DFT results

Mn at the Σ7 (111) twist grain boundary in fcc Cu, occupying Cu lattice sites, 2.58 solutes per nm² by DFT-PBEsol (remark: the solute changed the boundary's structure) → Mn impurity moment 3.49 Bohr magnetons
Mn at the Σ11 (113)[1-10] STGB in fcc Rh, occupying Rh lattice sites, 8.35 solutes per nm² by DFT-PBEsol → Mn impurity moment 2.97 Bohr magnetons
Mn on the Ni site at the Σ3 (111)[1-10] symmetric tilt grain boundary of CsCl-type NiAl, boundary loaded with 7.04 solute atoms per nm² by DFT-PBEsol → Mn impurity moment 2.58 Bohr magnetons
Mn at the Σ11 (113)[1-10] STGB in fcc Ir, occupying Ir lattice sites, 1.17 solutes per nm² by DFT-PBEsol → Mn impurity moment 2.67 Bohr magnetons
Mn substituting for Cu at the (211) twin boundary in θ-CuAl2, boundary loaded with 1.36 solute atoms per nm² by DFT (r2SCAN) (remark: may include another fault beside the boundary; the functionals differ on the solute's moment) → Mn impurity moment 2.74 Bohr magnetons
Mn substituting for Mo at the (112)[1-10] symmetric tilt grain boundary in C11b MoSi2, 1.22 solute atoms per nm² by DFT (r2SCAN) (remark: the functionals differ on the solute's moment) → Mn impurity moment 1.41 Bohr magnetons
Mn at the Σ5 (310)[001] symmetric tilt grain boundary in bcc Mo, substituting for Mo, 3.19 solute atoms per nm² by DFT (LDA) (remark: the functionals differ on the solute's moment) → Mn impurity moment 1.41 Bohr magnetons
Mn-decorated (10-12)[1-210] symmetric tilt grain boundary in hcp Ru, occupying Ru lattice sites, 2.92 solutes per nm² by DFT (LDA) (remark: the functionals differ on the solute's moment) → Mn impurity moment 0.00 Bohr magnetons
substitutional Mn on Ti sites at the (011) twin boundary in C54 TiSi2, solute coverage 0.88 nm⁻², axes a < b < c by DFT (r2SCAN) (remark: the solute's site lies off the boundary plane; the functionals differ on the solute's moment) → Mn impurity moment 2.24 Bohr magnetons
Mn on the Ni site at the (110) twin boundary in MnP-type NiSi, boundary loaded with 2.94 solute atoms per nm² by DFT (r2SCAN) (remark: the functionals differ on the solute's moment) → Mn impurity moment 2.14 Bohr magnetons